LaZnCu4 [F-43m] was studied in PET-OMat-S (machine-learned potential), where its longitudinal wave velocity of the polycrystalline aggregate equals 4.035 km/s, its transverse wave speed cT in a polycrystalline solid equals 1.919 km/s and its Debye temperature from elastic constants equals 255.3 K. Within GGA-PBEsol, TiIn [P4/mmm] is found to have a lowest zone-center optical phonon frequency (negative if imaginary) of 171.8 cm^-1. Within PET-OMat-S (machine-learned potential), FeAlH6 [R-3] is found to have a bulk modulus B of 37 GPa. Ba2PtSi [R3m] was studied in r²SCAN, where its lattice parameter a equals 4.364 angstrom, its unit-cell parameter c equals 27.13 angstrom, its mass density equals 5.543 g/cm³ and its mean distance to the closest neighbouring atom equals 2.921 angstrom. Mg5Zn [R32] was studied in r²SCAN, where its ρλ along the c-axis equals 10.88 10⁻¹⁶ Ω m². ordered NbGa0.5Al1.5 [R-3m] (using the Hf2GaAl3 cell parameters) was studied in HSE, where its lowest zone-center optical phonon frequency (negative if imaginary) equals 61.88 cm^-1. Within GGA-PBEsol, Zn4Si [I4/m] (on the lattice of Al4Si) is found to have a mean distance to the closest neighbouring atom of 2.786 angstrom and a mean distance d_avg of the 12 nearest atoms from the Zn site of 2.807 angstrom. Within GGA-PBEsol, AlScZr2 [P4mm] is found to have a bulk modulus B of 89 GPa. NbCo2Cu [Fm-3m] (using the NbCo2Al cell parameters) was studied in LDA, where its density of states within about 0.2 eV of the Fermi energy equals 0.448 states/eV per atom, its Fermi velocity averaged over the Fermi surface equals 3.217 10⁵ m/s and its largest atomic spin magnetic moment equals 0.000 μB. Hf3Co3Ni3In2Ga [Imm2] was studied in LDA, where its magnetization M equals 0.00 μB/atom. Within HSE, ScAsO3 [R3m] is found to have an effective mass of electrons of 0.98 m0. Within PET-OMat-S (machine-learned potential), Fe2Zn3 [P-3m1] is found to have an elastic stiffness constant C44 of 24.11 GPa, a VRH Poisson's ratio of 0.380, a longitudinal wave velocity of the polycrystalline aggregate of 4.171 km/s, a transverse wave speed cT in a polycrystalline solid of 1.835 km/s and a Debye temperature from elastic constants of 251.0 K. Within r2SCAN+D3(BJ)-ATM, YAg2GaS4 [I-4] is found to have an effective mass of electrons of 0.31 m0. ThSe2Cl2 [C2/m] ((001)-plane biaxial strain: +1.5%) was studied in HSE06+D3(BJ), where its lowest zone-center optical phonon frequency (negative if imaginary) equals 35.76 cm^-1. Within GGA-PBEsol, CsBe4P3 [P4/mmm] (+2% uniaxial strain along [100]) (remark: doubtful) is found to have a static dielectric constant κ of 16.4. CuHg2InSe4 [Cm] was studied in vdW-DF3-opt1, where its formation energy from the elements equals -0.25 eV per atom. LaAgZn2 [R3m] was studied in MACE-MPA-0 (machine-learned potential), where its bulk modulus B equals 58 GPa. Within r²SCAN, wurtzite AlAs is found to have a mass density of 3.700 g/cm³, a mean distance to the closest neighbouring atom of 2.456 angstrom, a lattice parameter a of 4.005 angstrom, a unit-cell parameter c of 6.586 angstrom and a minimum nearest-neighbour distance for Al of 2.456 angstrom. Experimentally, AlAs (zincblende, F-43m) has a density of 3.76 g/cm³. Mn2B [I4/mcm] was studied in GGA-PBEsol, where its lowest zone-center optical phonon frequency (negative if imaginary) equals 243.3 cm^-1. Within r²SCAN, YScCu4 [C2/m] is found to have a volume per atom of 16.2 Å³/atom. α-CO [P213] (at 1.5 GPa) was studied in HSE06+D3 (remark: doubtful: two programs disagree under rVV10), where its relative volume variation equals -19.44 %. B4N3P [Cm] ((001)-plane biaxial strain: -1.5%, cell clamped out of plane) was studied in r²SCAN, where its calculated direct gap Eg,dir equals 1.142 eV. Within r²SCAN, NaLiMgTe2 [P3m1] is found to have an effective mass of electrons of 0.21 m0. Within r2SCAN+D3(BJ), Cu2CdSiSe3Te [Cm] is found to have a calculated direct gap Eg,dir of 0.688 eV.